ZnPd₁₄Mn (space group Amm2) / r²SCAN / ωp: 4.37 eV / root-mean-square Fermi velocity: 3.20 ×10⁵ m/s / product of electrical resistivity ρ and carrier mean free path λ: 10.5 ×10⁻¹⁶ Ω m² / minimum plasma frequency: 3.29 eV / maximum plasma energy ħω_p: 5.04 eV / ρλ product along the best axis: 7.90 ×10⁻¹⁶ Ω m²
Hg₂Cs₂F₇ (space group P1̄) / r²SCAN / energy above the ground-state hull: 22 meV per atom / cohesive energy per atom: 2.80 eV per atom / calculated density: 5.86 g/cm3 / SOC-corrected formation energy: -2.032 eV per atom
hcp krypton (space group P6₃/mmc) / r²SCAN+rVV10 shifted to the HSE06 gap / absorption threshold for vertical transitions at α = 1 μm⁻¹: 8.69 eV / theoretical blueshift of the absorption onset from the bandgap: 0.01 eV / absorption threshold for vertical transitions at α = 10 μm⁻¹: 9.25 eV / 589 nm absorption coefficient due to k-conserving transitions: 0.00 per μm / ideal solar cell efficiency η (thickness L = 0.5 μm, direct absorption): 0.0 %
In₄La₃Ca (space group P4/mmm) / r²SCAN / ωp: 3.21 eV / root-mean-square Fermi velocity: 4.27 ×10⁵ m/s / product of electrical resistivity ρ and carrier mean free path λ: 25.7 ×10⁻¹⁶ Ω m² / minimum plasma frequency: 2.94 eV / maximum plasma energy ħω_p: 3.33 eV / ρλ product along the best axis: 23.9 ×10⁻¹⁶ Ω m²
Ta₃MoP₆O₂₄ (space group R3) / r²SCAN+U shifted to the HSE06 gap / theoretical blueshift of the absorption onset from the bandgap: 0.05 eV / absorption threshold for vertical transitions at α = 10 μm⁻¹: 4.57 eV / 589 nm absorption coefficient due to k-conserving transitions: 0.00 per μm / ideal solar cell efficiency η (thickness L = 0.5 μm, direct absorption): 9.1 %
C₃₀H₃₂N₂ (space group P1̄) / r²SCAN+rVV10 / Bader partial charge averaged over C sites: 0.04 e / Bader partial charge averaged over H sites: 0.03 e / Bader partial charge averaged over N sites: -1.05 e
ScWCr (space group Imma) / r²SCAN / theoretical E_gap: 0.00 eV
Al₃Ca₂Ge (space group Pmm2) / r²SCAN / E_f: -0.39 eV per atom
sodalite-type Li₄Be₃As₃O₁₂Cl / r²SCAN / electron density-of-states effective mass: 0.61 mₑ / effective density of states for electrons at T = 300 K: 1.2e+19 cm⁻³ / energy separation to the next conduction band: 1.25 eV / hole effective mass mh*: 16 mₑ / mdh*: 22 mₑ / valence-band effective DOS at 300 K: 2.6e+21 cm⁻³
RbTiTe2 (space group C2/c) / r²SCAN+rVV10 / magnitude of ms(Ti) with SOC: 0.89 μB
Ga₄₁V₈ (space group R3̄) / r²SCAN / average Bader volume per V atom: 11.0 Å3 / average Bader volume per Ga atom: 17.8 Å3
TlSO₂Cl (space group P2₁) / r²SCAN / r²SCAN energy gap without spin-orbit interaction: 2.76 eV
Ca3SnBr8 (space group R-3m) / r²SCAN+rVV10 / tin electric field gradient (Vzz): 1.37 ×10²¹ V/m² / asymmetry parameter η of the Sn EFG tensor: 0.00
Zn₄Pd₅Fe (space group P4/mmm) / r²SCAN (remark: metallic, and in good metals electrons carry most of the heat) / ratio of bulk modulus to shear modulus: 3.01 / vl: 4.73 km s⁻¹ / vt: 2.27 km s⁻¹ / average elastic wave velocity vm: 2.55 km s⁻¹ / TD: 316 K / κL,min: 0.89 W/m·K
SrNdCuSe2S (space group Cmcm) / r²SCAN / valence-band separation Ev1 − Ev2: 0.00 eV
Ca2PdAlO6 (space group P21/c) / r²SCAN / real part of the dielectric function at 633 nm: 7.2 / optical dielectric constant (imaginary part, 633 nm): 0.51
Al₅MnZr (space group P4/mmm) / r²SCAN / magnetization M: 0.00 μ_B/atom
IrRhSr₂O₈ (space group P1̄) / r²SCAN / electron density-of-states effective mass: 8.1 mₑ / effective density of states for electrons at T = 300 K: 5.7e+20 cm⁻³ / CB1–CB2 separation within the CBM spin channel: 0.01 eV / hole effective mass mh*: 1.8 mₑ / mdh*: 3.3 mₑ / valence-band effective DOS at 300 K: 1.5e+20 cm⁻³
Pd₃ScLa (space group P2₁/c) / r²SCAN / Bader partial charge averaged over La sites: 1.45 e / Bader partial charge averaged over Sc sites: 1.57 e / Bader partial charge averaged over Pd sites: -1.01 e
PtLaSr₂Ba (space group P4/mmm) / r²SCAN / average Bader volume per Ba atom: 54.6 Å3 / average Bader volume per Sr atom: 28.4 Å3 / average Bader volume per La atom: 55.5 Å3 / average Bader volume per Pt atom: 52.1 Å3
CuBi₅S₈ (space group F4̄3m) / r²SCAN shifted to the HSE06 gap with spin–orbit coupling / long-wavelength refractive index: 3.53 / high-frequency dielectric constant ε∞: 12.4 / real refractive index (589 nm): 3.98 / absorption threshold for vertical transitions at α = 1 μm⁻¹: 1.60 eV / theoretical blueshift of the absorption onset from the bandgap: 0.19 eV / absorption threshold for vertical transitions at α = 10 μm⁻¹: 1.66 eV
CeLaSi₃ (space group Cmcm) / r²SCAN / atomic volume: 22.6 Å³ per atom
RuGdC₂ (space group Cmcm) / r²SCAN / real part of the dielectric function at 633 nm: 4.1 / optical dielectric constant (imaginary part, 633 nm): 17
RhMgCuF₆ (space group P4₂nm) / r²SCAN / dE_g/dP: 11.3 meV/GPa / theoretical dE_g/d ln V: -1.19 eV / theoretical hydrostatic deformation potential of the lowest direct gap (dE/d ln V): -1.32 eV / bulk modulus: 105 GPa